First-principles data

formula; symmetry; case; theory; remark; result
tetragonal Co1 Fe1 La6 Sn2; I4mm; [100] axis strained uniaxially by -3%; SevenNet-l3i5 (machine-learned potential); doubtful; cell volume per atom 30.9 A^3/atom
rhombohedral Cd1 Hg1 S1 Te1; R3m; (0001) biaxial strain, ε = -1%; PBEsol; -; cell volume per atom 29.3 A^3/atom
triclinic Ag2 Al2 S1 Te3; P1; ordering with P1 symmetry, 50% of pairs unlike; r2SCAN; -; cell volume per atom 28.0 A^3/atom
orthorhombic Au1 Mg1 Sn2; Cmcm; -; WC; -; theoretical band gap E_g 0.00 eV
tetragonal Al4 Mn1 Ni2 Ru1; P4/mmm; -; PBEsol+SOC; -; magnetic moment 0.27 μB per atom
orthorhombic As1 Cd1 P1 Si1; I212121; -; BEEF-vdW; -; cell volume per atom 23.4 A^3/atom
trigonal F6 In1 Mn1 V1; P312; -; PBEsol; -; largest single-site spin moment (m_max) 4.137 μ_B
ScPd6Te; P4/mmm; -; HSE06; -; ΔE_f -0.71 eV atom⁻¹
Zr2NbSi2; P4/mbm; -2.4% uniaxial strain along [110]; MACE-MPA-0 (machine-learned potential); -; cell volume per atom 17.5 A^3/atom
O1-nickel dioxide; P-3m1; [0001] axis strained uniaxially by -3%; mTASK; -; harmonic average of the effective mass of holes over crystal directions 3.056 m_0
rhombohedral Al1 Lu2 O6 Y1; R-3; in the unit cell of La2YAlO6; PBEsol; -; harmonic average of the effective mass of holes over crystal directions 1.467 m_0
tetragonal Fe2 Mg1 Mn1 N1; P4/mmm; -; MACE-MPA-0 (machine-learned potential); -; ΔE_f -0.15 eV atom⁻¹
trigonal Hf4 S4 Se6 V1; P3m1; -; PBEsol+DMFT; -; "largest local d moment surviving at long times in the paramagnet 1.223 μ_B; max. instantaneous d moment 2.001 μ_B; quasiparticle mass enhancement 2.120"
tetragonal Cr1 Ni3 V4; P4/mmm; -; r2SCAN; -; density of electronic states g(E) within roughly 0.2 eV on either side of the Fermi level 1.363 states/eV per atom
tetragonal Ga1 Ti2 Zn1; P4/mmm; (001) biaxial strain, ε = +1.2%; r2SCAN; -; theoretical band gap E_g 0.00 eV
TaTi2SiC4; P3m1; -1.5% biaxial strain in the (10-10) plane; HISS; -; theoretical band gap E_g 0.00 eV